When one layer of pseudomorphic Pd on Mo(110) is calculated with r2SCAN+rVV10 (remark: the added element's arrangement is assumed), the Pd d-band center relative to EF, topmost layer is -2.57 eV.
We ran GGA-PBEsol on Pd(110) and found that its Pd d-band center relative to EF, topmost layer is -1.68 eV.
We ran r2SCAN+rVV10 on one layer of pseudomorphic Pd on Ru(0001) (remark: the added element's arrangement is assumed) and found that its Pd d-band center relative to EF, topmost layer is -2.31 eV.